Simulation summary

formula	case	functional	remark	result
the reaction MoF4* → MoF3* + F* on Si-terminated tetragonal MoSi2(112)	-	optB88-vdW//rev-vdW-DF2	this method puts whole depositions too far uphill	reaction energy at infinite separation of the adsorbed species -1.03 eV
OH-terminated amorphous SiO2 (4.1 OH nm⁻²)	reaction O-[C4H12NSi]* + MoCl5 → O-MoCl4* + [C4H12NSi]Cl at a full inhibitor layer of bis(dimethylamino)dimethylsilane (bound by SiMe2(NMe2)2 + H* → SiC4H12N* + C2H7N; 2.1 per nm²), less one molecule per cell,, 1.45 nm² cell	HSE06-D3(BJ)//r²SCAN+rVV10	not checked against measurements; its electronic state is in doubt; one patch of a glass that a learned potential made; the reference layer relaxed to a lower form; the slab has a lower form	reaction energy to the fully separated products, referenced to the separated reactants 0.17 eV
reaction Ru(C6H6)(tmm)* + O* → Ru(tmm)* + cyclo[CH(O)CHCHCHCHCH]* on Ru(0001)	tmm: trimethylenemethane	r²SCAN+rVV10//rev-vdW-DF2	this method puts whole depositions too far uphill	reaction energy at infinite separation of the adsorbed species -1.67 eV
the reaction Ni(CO)* → Ni* + CO* on Ni/Si-terminated NiSi(111) precovered with 13.0 Si per nm²	1.16 nm² cell	rev-vdW-DF2	this method puts whole depositions too far uphill	reaction energy at infinite separation of the adsorbed species 1.01 eV
Si(001)-(2×1) with no spectator adsorbates around the reaction site	reaction Cl* + H* → HCl(g) (recombinative desorption) at neighbouring atoms of two dimers in one row (Si-Cl and Ge-H), 2.36 nm² cell	HSE06-D3(BJ)//r²SCAN+rVV10	not checked against measurements; the reference surface relaxed to a lower form	reaction energy to the separated products 2.24 eV
elementary step CH3CH(CH3)N* + * → CH3C(CH3)N* + H* on CoSi2(111) with Si termination	-	RPBE//rev-vdW-DF2	not checked against measurements	reaction energy at infinite separation of the adsorbed species -0.58 eV
dissociation of adsorbed COOH into adsorbed CO2 and H on O-precovered Mo(110) (10.7 O atoms per nm²)	1.12 nm² cell	rev-vdW-DF2	not checked against measurements; the layer rearranges into a lower form than its reference; the layer has a lower arrangement that the search missed	reaction energy at infinite separation of the adsorbed species 0.48 eV
the reaction BH2N(C(CH3)(NCH3))(CH3)* → Me-amd* + BH2* on Cu(111)	Me-amd: N,N'-dimethylacetamidinate	RPBE//rev-vdW-DF2	not checked against measurements	reaction energy at infinite separation of the adsorbed species 0.93 eV
elementary step *Al(N(CH3)2)(acac) → *Al(N(CH3)2) + *acac on the Al/Sc termination of Al3Sc(111)	acac: acetylacetonate	rev-vdW-DF2	this method puts whole depositions too far uphill	reaction energy at infinite separation of the adsorbed species 0.45 eV
surface reaction CHCHCO* + O* ⟶ CCHCO* + OH* on the Co(0001) slab	-	RPBE//rev-vdW-DF2	not checked against measurements	reaction energy at infinite separation of the adsorbed species 0.34 eV
reaction Co(tmeda)Cl2* + Si* → Co(tmeda)Cl* + SiCl* on Co/Si-terminated CoSi(100)	tmeda: tetramethylethylenediamine	optB88-vdW//rev-vdW-DF2	this method puts whole depositions too far uphill	reaction energy at infinite separation of the adsorbed species 0.22 eV
bare W(110)	reaction CH3SO3* → CH3* + SO2* + O* at a full inhibitor layer of methanesulfonic acid (bound by MeSO3H → CH3SO3* + ½ H2; 6.1 per nm²), 1.48 nm² cell	rev-vdW-DF2//r²SCAN+rVV10	r2SCAN+rVV10 missed its lab check on layers' densities and losses; other bonds change too; the products may lie far above their lowest places	reaction energy before product desorption 0.90 eV
the reaction Al(CH3)3* + TiI4* → Al(CH3)3I* + TiI3* on Al-terminated Al3Ti(110)	-	r²SCAN+rVV10//rev-vdW-DF2	this method puts whole depositions too far uphill; may include the slab's own magnetism	reaction energy at infinite separation of the adsorbed species 0.47 eV
the reaction Hf(N(CH3)2)2(NH)* + H* → Hf(N(CH3)2)(NH)* + HN(CH3)2* on Hf/N-terminated HfN(100)	-	r²SCAN+rVV10//rev-vdW-DF2	this method puts whole depositions too far uphill; the program warned about an electronic state	reaction energy at infinite separation of the adsorbed species 1.26 eV
dissociation of adsorbed CH3CH into adsorbed CH2CH and H on the Al/Ni-terminated NiAl(110) surface	-	RPBE//rev-vdW-DF2	not checked against measurements	reaction energy at infinite separation of the adsorbed species 0.11 eV
OH-terminated amorphous HfO2 (6.7 OH nm⁻²)	reaction O-H* + HfCp(NMe2)3 → O-Hf(C5H5)(NMe2)2* + HNMe2 (HfCp(NMe2)3 = (cyclopentadienyl)tris(dimethylamido)hafnium) at a full inhibitor layer of 1,3-dimethylimidazol-2-ylidene (bound by IMe + H* → C5H9N2*; 0.8 per nm²), 1.19 nm² cell	ωB97M-V//r²SCAN+rVV10	not checked against measurements; one patch of a glass that a learned potential made	energy of the adsorbed products relative to the separated reactants -2.89 eV; reaction energy to the fully separated products, referenced to the separated reactants -2.03 eV
reaction Rh(Me-amd)(CO)2* → Rh(CO)2* + Me-amd* on Rh(111)	Me-amd: N,N'-dimethylacetamidinate	r²SCAN+rVV10//rev-vdW-DF2	this method puts whole depositions too far uphill; the slab's lower magnetic state isn't used	reaction energy at infinite separation of the adsorbed species -0.12 eV
ALD surface step NH3* + O* → NH2* + OH* on the Al-terminated γ-TiAl(110) slab	-	rev-vdW-DF2	not checked against measurements	reaction energy at infinite separation of the adsorbed species 0.67 eV
SiH2CH3* dissociation to CH3* + SiH2* on NbSi2(10-12)-Si	-	r²SCAN+rVV10//rev-vdW-DF2	not checked against measurements	reaction energy at infinite separation of the adsorbed species -0.15 eV
the reaction CO* → C* + O* on Sc/Si-terminated ScSi(010) (axes c < a < b)	-	RPBE//rev-vdW-DF2	not checked against measurements; the program warned about an electronic state	reaction energy at infinite separation of the adsorbed species -0.20 eV
N2H4(ads) → 2 NH2(ads) on Ni(111)	-	optB88-vdW//rev-vdW-DF2	not checked against measurements	reaction energy at infinite separation of the adsorbed species -1.46 eV
SiBrCl3* → SiCl3* + Br* on the Si-terminated C54-TiSi2(111) surface	-	rev-vdW-DF2	not checked against measurements	reaction energy at infinite separation of the adsorbed species -0.92 eV
amorphous phase of Si3N4	reaction Si-N + HCl → Si-Cl + H-N of one molecule with one Si-N bond, at one 1.77 Å bond picked for a low transition state, with the attacked Si bonded to 4 N, and the leaving N to 3 Si at angles of 108° and 123° to the bond	PBE0-D3(BJ) on r²SCAN+rVV10 geometries	the same calculation in r2SCAN+rVV10 missed its lab check on reaction energies; a learned potential made the glass; the molecule splits at another bond first; the attacked bond doesn't fully break	reaction energy ΔE referenced to the isolated molecule and the bare glass, negative if favorable 1.04 eV
step Al(Me-amd)Cl2_ads → Al(Me-amd)Cl_ads + Cl_ads over Al/Co-terminated CoAl(110)	Me-amd: N,N'-dimethylacetamidinate	RPBE//rev-vdW-DF2	this method puts whole depositions too far uphill	reaction energy at infinite separation of the adsorbed species -0.77 eV
amorphous SiBCN network in which 8% of the atoms are hydrogen (simulation cell Si28B24N54C8H10)	reaction B-C + H2 → B-H + H-C of one molecule with one B-C bond, at one 1.57 Å bond picked as typical, with the attacked B bonded to 2 N and 1 C, and the leaving C to 2 B and 2 Si at angles of 108°, 113° and 114° to the bond	PBE0-D3(BJ) on r²SCAN+rVV10 geometries	the same calculation in r2SCAN+rVV10 missed its lab check on reaction energies; the glass is a bond-switching model; this glass's gap and easiest reactions may be those of defects	reaction energy ΔE referenced to the isolated molecule and the bare glass, negative if favorable -0.12 eV
AlN(0001) with a mixed 3:1 NH2:NH3 termination, one group on every top Al atom	reaction N-H* + Hf(OiPr)4 → N-Hf(OiPr)3* + iPrOH (Hf(OiPr)4 = tetraisopropoxohafnium), 1.00 nm² cell	r²SCAN+rVV10	not checked against measurements; the polar slab has an unscreened field	energy of the adsorbed products relative to the separated reactants -1.63 eV; reaction energy to the fully separated products, referenced to the separated reactants -1.22 eV; gaseous product desorption energy 0.42 eV
decomposition of adsorbed CNH to adsorbed CN and adsorbed H on silicon-terminated TiSi(210) (indexed with b < c < a)	-	rev-vdW-DF2	not checked against measurements	reaction energy at infinite separation of the adsorbed species -0.05 eV
decomposition of adsorbed SiI3N(C(CH3)(NCH3))(CH3) to adsorbed SiI2N(C(CH3)(NCH3))(CH3) and an adsorbed iodine atom on the silicon-terminated (111) surface of NiSi2	-	optB88-vdW//rev-vdW-DF2	not checked against measurements; a lower, chelated state may have been missed	reaction energy at infinite separation of the adsorbed species -1.55 eV
amorphous Ta2O5 with 4.7 OH per nm²	reaction O-H* + Hf(OtBu)4 → O-Hf(OtBu)3* + tBuOH (Hf(OtBu)4 = tetrakis(tert-butoxo)hafnium), 1.27 nm² cell	r²SCAN+rVV10	not checked against measurements; one patch of a glass that a learned potential made; the slab has a lower form	energy of the adsorbed products relative to the separated reactants -2.33 eV; reaction energy to the fully separated products, referenced to the separated reactants -1.32 eV; gaseous product desorption energy 1.01 eV
amorphous SiCN:H dielectric whose H atomic fraction is 21% (represented by Si46N32C26H28)	reaction Si-C + H2O → Si-OH + H-C of one molecule with one Si-C bond, at one 1.92 Å bond picked for a low transition state, with the attacked Si bonded to 1 H, 1 N and 2 C, and the leaving C to 1 H and 3 Si at angles of 97°, 112° and 133° to the bond	r²SCAN on r²SCAN+rVV10 geometries	the same calculation in r2SCAN+rVV10 missed its lab check on reaction energies; the glass is a bond-switching model; this glass's gap and easiest reactions may be those of defects	reaction energy ΔE referenced to the isolated molecule and the bare glass, negative if favorable -1.07 eV
Ir(111) bearing 3.9 terrace O per nm²	etch step *IrO + *O → IrO2(g) (the Ir is an adatom, and takes O from the terrace), 1.02 nm² cell	RPBE//r²SCAN+rVV10	not checked against measurements; a structure isn't fully relaxed	E_rxn to the adsorbed product (lowest-energy configuration found) -0.30 eV
the reaction Ti(NH)Cl2* → TiCl2* + NH* on N/Ti-terminated TiN(100)	-	RPBE//rev-vdW-DF2	this method puts whole depositions too far uphill	reaction energy at infinite separation of the adsorbed species 1.76 eV